{"formula": "Cu (copper)", "sg": "Fm-3m, no. 225", "case": "complex of two fluorine atoms replacing two copper atoms, 108-site supercell, 2.45 Å apart, on lattice sites 2.53 Å apart, sharing no host neighbours", "xc": "r2SCAN", "remark": "this method missed its lab check on indium's pairs in Cu and Ag", "binding energy (positive if they attract) [eV]": 0.592}